Computed values

corundum (Al₂O₃), substitutional Pb impurity at the Al site (PbAl)
functional: HSE06
nearest-neighbor Pb-O distance (charge state +1): 2.01 angstrom
off-center displacement of Pb (charge state +1): 0.16 angstrom
nearest-neighbor Pb-O distance (charge state 0): 2.09 angstrom
off-center displacement of Pb (charge state 0): 0.34 angstrom
nearest-neighbor Pb-O distance (charge state -1): 2.17 angstrom
off-center displacement of Pb (charge state -1): 0.47 angstrom